First-principles data

[r2SCAN+rVV10] orthorhombic PtRuP8F24(101) [No. 38] (remark: perhaps lowered by a distortion): γ_surf = 0.11 J/m²
[rev-vdW-DF2] monoclinic ScPaS4 [No. 12]: ρ = 4.51 g/cm3, energy above the convex hull of competing phases = 64 meV/atom
[r²SCAN] trigonal Sc2ZrGa [No. 164]: shear modulus = 44 GPa, Young modulus = 112 GPa
[r2SCAN+U] Sc11W5O32 [P2]: average volume per atom = 11.6 Å³/atom